{"compound": "HfI₃⁻(g) → HfI₂⁻(g) + I(g)", "method": "ωB97M-V//ωB97X-D3(BJ)", "remark": "not checked against measurements; includes a large, rough spin-orbit shift; a ground state's spin is unsure; spin-contaminated", "dissociation energy at 0 K [eV]": 3.51}